a-Si3N4 with 4.3 NH2/nm² and 4.3 NH/nm², reaction N-H* + Ru(tmm)(CO)3 → N-Ru(CO)3(tmm·H)* (Ru(tmm)(CO)3 = tricarbonyl(trimethylenemethane)ruthenium) at a full inhibitor layer of butylamine (bound by BuNH2 → C4H11N*; 1.7 per nm²), less one molecule per cell,, lateral cell area 1.16 nm², under 10 Pa of gas
functional: transition-state theory on HSE06-D3(BJ)//r²SCAN+rVV10
remark: not checked against measurements; a lower path may exist; from a constrained structure, not a true saddle; its edge-sharing tetrahedra may be unusually reactive; one patch of a glass that a learned potential made; the product can fall back, so it assumes a further step that takes 1 s; the slab has a lower form; the true top may be higher; with estimated vibrations
log10 of the net rate per site in s⁻¹ at 150 °C, ignoring competing reactions: -13.0
log10 of the net rate per site in s⁻¹ at 250 °C, ignoring competing reactions: -13.1
log10 of the net rate per site in s⁻¹ at 350 °C, ignoring competing reactions: -13.2

Si–O bond scission in Si(OH)3-OSi(OH)F2, a molecular model of SiO2, via acidic hydrolysis with H3O⁺ in water, extra explicit waters: 3, etchant: 1 M, mechanism: associative
functional: ωB97M-V/C-PCM//B3LYP-D4
remark: this method missed its lab check; in ωB97M-V/SMD it lies below a neighboring minimum, so is no barrier from that side; probably too high, as the hydronium must stay beside the bond
Gibbs energy of activation Δ‡G for TS1 measured from the isolated reactants (formation of the Si-O bond, 25 °C): 68.5 kJ mol⁻¹
relative free energy of the second transition structure (H transfer) at 25 °C, with the sum of the isolated reactants set to zero: 84.8 kJ mol⁻¹
Gibbs free energy of TS3 (Si-O bond cleavage and H transfer) relative to the separated reactants at 25 °C: 85.5 kJ mol⁻¹

wurtzite Al0.75Sc0.25N:Hf with 6.25% cation-site substitution and 2.08% of cation sites vacant for charge compensation, (0001) film, ε_xx = ε_yy = -2%, single SQS cell (Al32Sc12Hf3N48)
functional: DFT (PBEsol)
remark: the same calculation in r2SCAN+rVV10 missed its lab check
piezoelectric coupling coefficient k_t^2: 16.7 %

phosphorus at the coincidence interface joining Ru(0001) to β-Si3N4(0001), solute replacing Ru, d = 1.2 Å from the interface plane, solute density 1/1.58 nm⁻², coincidence cell 25:3, twist 30°, ε(Si3N4) = 2.6%, 2.6%
functional: r2SCAN meta-GGA
remark: not checked against measurements; an idealized interface, with no sites tried inside the Si3N4
ΔE_seg (bulk Ru substitutional reference, negative = exothermic segregation): -1.15 eV

reactant complex of the gas-phase reaction Ti(N(CH3)2)4 + SiH(NH2)3 → TiH(N(CH3)2)3 + Si(NH2)3(N(CH3)2), singlet; second reactant: a molecular model of a hydride on nitride; surface modeled: silicon nitride
functional: ωB97X-D3(BJ)
Si-N bond distance (bond that forms during the reaction): 1.82 Å
MBO of the Si–N bond that forms in the reaction: 0.83

Si vacancy at the Pd-terminated Pd2Si(10-11) surface (Fe2P structure), non-reconstructed surface, lowest-γ termination
functional: r²SCAN + transition-state theory with r²SCAN vibrations
remark: this method missed its lab check on pure metals' adatoms; the vibrations may not be converged with the k-points; a lower path may exist; a lower form of the defect may exist; the crystal distorts easily, so it may depend on the cell; may be far off, as the crystal is nearly unstable
log10 of the [010]-direction defect diffusion coefficient in cm²/s at 300 °C: -13.9
log10(δD_s / cm³ s⁻¹) at 100 °C along [010], stoichiometric crystal: -33.9
log10(δD_s / cm³ s⁻¹) at 300 °C along [010], stoichiometric crystal: -24.9
log10(δD_s / cm³ s⁻¹) at 400 °C along [010], stoichiometric crystal: -22.3

inward diffusion of O at the Ru/Si-terminated CsCl-type RuSi(110) surface, oxygen at 1.4 atoms per nm², moving from its lowest energy minimum at depths up to 2.15 Å to its lowest at depths of 2.15 to 4.3 Å
functional: rev-vdW-DF2 + harmonic transition-state theory
remark: not checked against measurements
log₁₀(k/s⁻¹) at 200 °C: 4.1
log₁₀(k/s⁻¹) at 300 °C: 5.6
log₁₀(k/s⁻¹) at 400 °C: 6.7

non-crystalline In–Ga–Zn oxide with [In]:[Ga]:[Zn] = 1:3:2, O atom (neighbours Ga at 1.87 Å (which has 5 O), Ga at 1.90 Å (4 O), Zn at 1.98 Å (4 O); 3.96 Å from the defect) at an O vacancy (charge +2; the missing O was bonded to 1 In, 1 Ga and 1 Zn; nearest metals In at 2.2 Å, Ga at 2.5 Å, Zn at 2.7 Å, Zn at 3.0 Å and Ga at 3.8 Å), convolved with a 1 eV broadening function, energies calibrated on the observed peak of ZnO
functional: LAK with a full core hole on r²SCAN geometries
remark: not checked against measurements; a learned potential made the glass; includes a lasting rearrangement of the glass
peak absorption cross section at the oxygen K edge (1st peak out of 2): 1.28 Mb
cross section at the 2nd of 2 maxima in the O K-edge NEXAFS: 0.60 Mb

Al(111) (clean surface), O atom (in CO; bonded to C) of the adsorbed product of the step Mo(CO)6 → Mo(CO)5* + CO*, surface coverage 0.91 nm⁻²
functional: PBEsol ΔSCF on r²SCAN+rVV10 geometries
remark: its lab check passed, but had no case like this; the product may have lower forms
binding energy E_b of the oxygen 1s level with respect to the Fermi energy after calibration to one experimental line: 532.66 eV

centrosymmetric orthorhombic (Pbcn) HfO2 with Al dopants on 6.25% of the metal sites and dopant-compensating vacancies on 1.56% of the O sites, polar-phase (111) in-plane lattice, ε_∥ = +1%, this phase in its lowest-energy epitaxial orientation, single quasirandom Hf30Al2O63 supercell
functional: r²SCAN+rVV10
remark: not checked against measurements
min(a_pc, b_pc, c_pc): 4.969 Å
intermediate-length cell edge in the pseudocubic setting: 5.129 Å
longest pseudocubic lattice parameter: 5.483 Å

wurtzite-structure GaN with 33.3% of its cation sites occupied by Y, (0001) film, ε_xx = ε_yy = -3%, single SQS cell (Ga32Y16N48)
functional: DFT-LDA
remark: the same calculation in r2SCAN+rVV10 missed its lab check
in-plane optical dielectric constant (perpendicular to c): 6.46
out-of-plane optical dielectric constant (parallel to c): 6.56

the gas-phase dissociative ionization e⁻ + SiH2(NCMe) → SiH(NCMe)⁺ + H + 2 e⁻, NCMe: acetonitrile
functional: r²SCAN-D4//ωB97X-D3(BJ)
remark: not checked against measurements
thermochemical threshold E_th(0 K): 9.47 eV

gas-phase reaction MoO2I2 → MoOI2 + O
functional: a collision-limit estimate on PBE0-D3(BJ)
remark: not checked against measurements
log10(k∞,max/s⁻¹) at 200 °C: -44.2
log10(k∞,max/s⁻¹) at 300 °C: -33.4
log10(k∞,max/s⁻¹) at 400 °C: -25.8

SiH2(SiH2)3 + OH⁻ reaction in water (Si-Si cleavage at SiH2-SiH2, ring cluster model of a-Si), 3 additional explicit water molecules, 1 M etchant, direct pathway without adduct formation
functional: ωB97M-V/C-PCM//B3LYP-D4
remark: this method missed its lab check; the change with temperature is unreliable
decadic logarithm of the Eyring–Polanyi rate per bond in s⁻¹ at 80 °C with etchant at 1 mol dm⁻³: 4.0

amorphous phosphosilicate with a 1:8 phosphorus-to-silicon atom ratio (represented by Si32P4O74), one Ne atom, at the bottleneck of one simulation cell, within a ring of 10 Si, 1 P and 11 O, centered 2.21 Å from the nearest atom of the unperturbed glass, shortest contact Ne···O 2.41 Å
functional: rev-vdW-DF2 on r²SCAN+rVV10 geometries
remark: not checked against measurements; the glass is a bond-switching model
permeation activation energy E_P (maximum along the most favorable pathway through the glass, measured from the free gas): 0.44 eV
diffusion barrier (highest point on the lowest-barrier path through the glass, relative to the lowest-energy site): 0.55 eV

a-SiCN:H with 39 at.% H (modeled as Si36N22C28H54), reaction Si-CH3 + HCl → Si-Cl + CH4 of one molecule with one Si-CH3 bond, for one 1.87 Å Si–C bond selected for low transition-state energy, attacked Si coordinated by 1 N and 3 C, leaving C by 3 H and 1 Si, at 111°, 111° and 112° to the breaking bond
functional: r²SCAN+rVV10
remark: this method missed its lab check on reaction energies; the glass is a bond-switching model
reaction free energy (25 °C, 1 bar of each gas, by-product in the gas phase): -1.21 eV
reaction free energy (400 °C, 1 bar of each gas, by-product in the gas phase): -1.17 eV
reaction free energy (900 °C, 1 bar of each gas, by-product in the gas phase): -1.08 eV

Si(100)-p(2×2) (clean, buckled dimers), C atom (in CH3; bonded to 3 H, and to Si of the surface) of reacted SiMe3(OMe) (split into C3H9OSi (on Si) and CH3 (on Si)), surface coverage 0.85 nm⁻²
functional: PBEsol ΔSCF on r²SCAN+rVV10 geometries
remark: its lab check passed, but had no case like this; other products may be lower
E_B(C 1s) (adsorbate-free surface E_vac = 0, calibrated to one experimental line): 288.87 eV

defect complex of Al_Ga and H near the interface of amorphous SiO2 on amorphous InGaZnO4, 0.3 Å from interface 1 on the amorphous InGaZnO4 side
functional: HSE06 hybrid DFT
remark: one site in one model; not checked against measurements
E_B, positive when bound, relative to interstitial H 6.0 Å deep in amorphous InGaZnO4, E_F = E_VBM of amorphous InGaZnO4: 0.17 eV
H dissociation energy to interstitial H 6.0 Å into a-InGaZnO4, E_F at mid-gap of a-InGaZnO4: 0.17 eV
H dissociation energy to interstitial H 6.0 Å into a-InGaZnO4, E_F at the CBM of a-InGaZnO4: 0.17 eV

tetragonal (P42/nmc) ZrO2 with Y on 12.5% of the cation sites, Ce on 6.25% of the cation sites and compensating vacancies on 3.12% of the O sites, stress-free, one quasi-random Zr26Y4Ce2O62 cell
functional: DFT (PBEsol)
remark: not checked against measurements; the tetragonal cell is distorted, and is tetragonal only on average
mean optical dielectric constant: 5.53

O vacancy near the amorphous Al2O3/amorphous InGa3Zn2O8 interface, 1.6 Å from interface 2 in a-InGa3Zn2O8, coordinated by 1 Ga and 2 Zn
functional: HSE06 hybrid DFT
remark: one site in one model; one charge is only metastable; the glass itself may hold the carrier; includes a wider rearrangement of the stack; a lower structure may be missing; this method missed its lab check
thermodynamic charge-state transition energy (+2/0) measured from the valence band top of amorphous InGa3Zn2O8: 3.58 eV
thermodynamic transition level (+2/0), energy below the conduction band minimum of amorphous InGa3Zn2O8: -0.72 eV
thermodynamic charge-state transition energy (+2/0) measured from the valence band top of amorphous Al2O3: 3.20 eV
thermodynamic transition level (+2/0), energy below the conduction band minimum of amorphous Al2O3: 2.24 eV

reaction Nb(CH3NCH2)(N(CH3)2)* → Nb(N(CH3)2)* + CH3NCH2* on Si-terminated NbSi2(10-12)
functional: RPBE//rev-vdW-DF2
remark: this method puts whole depositions too far uphill
ΔE_rxn (species adsorbed separately): -0.06 eV

gaseous FeO(OH)2, name: dihydroxooxoiron
functional: PBE0-D3(BJ)//ωB97X-D3(BJ)
remark: not checked against measurements
ionization energy without geometry relaxation: 10.29 eV
vertical electron affinity: 2.09 eV
anion VDE: 3.18 eV

monoclinic (P21/c) HfO2 with Al on 12.5% of the cation sites and F on 6.25% of the anion sites, stress-free, one quasi-random Hf28Al4O60F4 cell
functional: HSE06 on r²SCAN+rVV10 geometries
remark: not checked against measurements
calculated band-gap energy (counting any defect levels): 5.9 eV

H2* → 2 H* on O-precovered Ru(10-15) (11.8 O/nm²), cell cross-section 1.35 nm^2
functional: optB88-vdW//rev-vdW-DF2
remark: the same calculation in rev-vdW-DF2 missed its lab check on clean surfaces' barriers; the search may have missed a lower arrangement of the layer; no saddle, and the path may rise further; the top lies below the separated reactants or products
peak energy of the proposed reaction pathway with respect to the adsorbed reactant: 0.15 eV
proposed-path E_max relative to infinitely separated product adsorbates: -0.07 eV
apparent barrier along the proposed path, referenced to the gas-phase reactant: -0.10 eV